1. NiSb (10-11) (P6_3/mmc) deposited on MoS2 (0001) (R3m): r2SCAN+rVV10 shortest interfacial contact distance 2.12 Å, potential step due to the interface dipole -0.479 eV
2. ZrOS (100) (P2_13) deposited on GaAs (100) (F-43m), fit 2: r2SCAN+rVV10 shortest interfacial contact distance 2.39 Å, potential step due to the interface dipole -0.137 eV